Computed values

## Si5Sn in I-4m2
GFN1-xTB (tight binding) results
lowest ω_opt(Γ) (< 0 if imaginary): 67.57 cm⁻¹